Simulation summary

crystal  space group  case  theory  result
L12 Pt3Ag  Pm-3m, no. 221  +1.6% uniaxial strain parallel to [001]  LAK  DOS near EF (about ±0.2 eV) 0.944 states/eV per atom; Fermi-surface average of vF 4.052 10⁵ m/s; elastic strain energy 1.039 meV/atom; stress along the uniaxial loading direction (positive for tension) 1.325 GPa
Ta2Nb2CN  P3m1, no. 156  +2% equibiaxial strain in (11-20), other strain components zero  HSE12s+SOC  DOS near EF (about ±0.2 eV) 0.338 states/eV per atom; elastic strain energy 21.46 meV/atom; ⟨σ∥⟩ (tension positive) 12.07 GPa
Zr3RhGa5  P-62m, no. 189  -  DFT-HSE06  DOS near EF (about ±0.2 eV) 0.288 states/eV per atom
Rh3CuGa2  P-3m1, no. 164  -  DFT-PBEsol  DOS near EF (about ±0.2 eV) 0.509 states/eV per atom; modulus of rigidity (Hill average) 86.96 GPa; aggregate Young's modulus Y (VRH) 230.3 GPa; elastic tensor component C11 354.3 GPa; elastic tensor component C12 167.0 GPa; elastic tensor component C13 138.6 GPa